Calculated properties

gas-phase reaction Zr(MeCp)(NH2)3 → Zr(MeCp)(NH2)2 + NH2 | ωB97M-V//PBE0-D3(BJ) (remark: not checked against measurements) | bond dissociation energy at 298 K (as an enthalpy) 396.6 kJ/mol | ΔG_rxn at 298 K and 1 bar 345 kJ/mol | ΔG_rxn at 500 K and 1 bar 311 kJ/mol | ΔG_rxn at 700 K and 1 bar 278 kJ/mol
gas-phase reaction GeI → Ge + I | r2SCAN-D4//PBE0-D3(BJ) (remark: spin-orbit coupling is treated only roughly) | bond dissociation energy at 298 K (as an enthalpy) 281.9 kJ/mol
gas-phase reaction SiMe3(NHMe) → SiMe3 + NHMe | ωB97M-V//PBE0-D3(BJ) (remark: not checked against measurements) | bond dissociation energy at 298 K (as an enthalpy) 429.8 kJ/mol | ΔG_rxn at 298 K and 1 bar 380 kJ/mol | ΔG_rxn at 500 K and 1 bar 345 kJ/mol | ΔG_rxn at 700 K and 1 bar 310 kJ/mol
the gas-phase reaction Nb(iPr)F4 → NbF4 + iPr | ωB97M-V//PBE0-D3(BJ) (remark: not checked against measurements) | bond dissociation energy at 298 K (as an enthalpy) 202.6 kJ/mol | ΔG_rxn at 298 K and 1 bar 147 kJ/mol | ΔG_rxn at 500 K and 1 bar 109 kJ/mol | ΔG_rxn at 700 K and 1 bar 72 kJ/mol
gas-phase reaction ZnCl(OiPr) → ZnCl + OiPr | r2SCAN-D4//PBE0-D3(BJ) (remark: not checked against measurements) | bond dissociation energy at 298 K (as an enthalpy) 335.0 kJ/mol
gas-phase reaction Cr(CO)5(py) → Cr(CO)5 + pyridine, py: pyridine | ωB97M-V//PBE0-D3(BJ) (remark: this method missed its lab check) | bond dissociation energy at 298 K (as an enthalpy) 129.5 kJ/mol | ΔG_rxn at 298 K and 1 bar 78 kJ/mol | ΔG_rxn at 500 K and 1 bar 40 kJ/mol | ΔG_rxn at 700 K and 1 bar 2 kJ/mol
gas-phase reaction Zr(NMe2)2(OiPr)2 → Zr(NMe2)(OiPr)2 + NMe2 | ωB97M(2)//PBE0-D3(BJ) (remark: not checked against measurements) | bond dissociation energy at 298 K (as an enthalpy) 359.7 kJ/mol
gas-phase reaction Sb(OSiMe3)3 → Sb(OSiMe3)2 + OSiMe3 | PBE0-D3(BJ) (remark: not checked against measurements) | bond dissociation energy at 298 K (as an enthalpy) 388.4 kJ/mol | reaction entropy at 298 K and 1 bar 214 J/(mol K)
gas-phase reaction Al(NMe2)(OH)2 → Al(OH)2 + NMe2 | PBE0-D3(BJ) (remark: not checked against measurements) | bond dissociation energy at 298 K (as an enthalpy) 363.1 kJ/mol | reaction entropy at 298 K and 1 bar 179 J/(mol K)
gas-phase reaction Ti(NEtMe)(OMe)3 → Ti(NEtMe)(OMe)2 + OMe | ωB97M-V//PBE0-D3(BJ) (remark: not checked against measurements; unsure, as CCSD(T) disagrees) | bond dissociation energy at 298 K (as an enthalpy) 378.5 kJ/mol | ΔG_rxn at 298 K and 1 bar 331 kJ/mol | ΔG_rxn at 500 K and 1 bar 295 kJ/mol | ΔG_rxn at 700 K and 1 bar 259 kJ/mol
gas-phase reaction SiCl2(OH)2 → SiCl2(OH) + OH | PBE0-D3(BJ) (remark: not checked against measurements) | bond dissociation energy at 298 K (as an enthalpy) 528.1 kJ/mol | reaction entropy at 298 K and 1 bar 172 J/(mol K)
gas-phase reaction B(NHMe)3 → B(NHMe)2 + NHMe | ωB97M(2)//PBE0-D3(BJ) (remark: not checked against measurements) | bond dissociation energy at 298 K (as an enthalpy) 496.8 kJ/mol